First-principles data

Compound  Case  Theory  Remark  Zr 3d5/2 BE shift from the substrate signal [eV]
surface-hydroxylated m-ZrO₂(001) (7.5 OH_br/nm²)  Zr atom (in C9H17N2Zr; bonded to 2 N and 5 C, and to 3 O of the surface) of the adsorbed product of the step O-H* + ZrCp(NMe2)3 → O-Zr(C5H5)(NMe2)2* + HNMe2, surface coverage 0.93 nm⁻²  HSE06 ΔSCF on r²SCAN+rVV10 geometries  its lab check passed, but had no case like this; the product may have lower forms; less sure for a transition metal in a compound  -0.67